Calculated properties

Task: estimate the r²SCAN+rVV10 result for C₁₆H₁₄Br₂CuN₂O₄ (C2/c).
Answer: electron density of states mass 12 m_e, effective density of conduction states at 300 K 1.1e+21 per cm³, distance to the next conduction band of its spin 0.00 eV, distance to the conduction bottom of the other spin 0.87 eV, hole mass 3.2 m_e and hole density of states mass 3.5 m_e

Q: What does DFT-r2SCAN give for Y2Mo3O12 (P-421m)?
A: The electron density of states mass is 1.8 m_e, the effective density of conduction states at 300 K is 6.2e+19 per cm³, the distance to the next conduction band is 0.28 eV, the hole mass is 41 m_e, the hole density of states mass is 27 m_e and the effective density of valence states at 300 K is 3.5e+21 per cm³.

Task: estimate the DFT-r2SCAN result for Ag₃B₅O₉ (P2₁2₁2₁).
Answer: electron density of states mass 0.82 m_e, effective density of conduction states at 300 K 1.9e+19 per cm³, distance to the next conduction band 0.49 eV, hole mass 4.0 m_e, hole density of states mass 5.4 m_e and effective density of valence states at 300 K 3.2e+20 per cm³

Task: estimate the DFT-r2SCAN result for MgCu₂SiTeSe₃ (Cm).
Answer: electron density of states mass 0.17 m_e, effective density of conduction states at 300 K 1.8e+18 per cm³, distance to the next conduction band 0.66 eV, hole mass 0.72 m_e, hole density of states mass 1.1 m_e and effective density of valence states at 300 K 3e+19 per cm³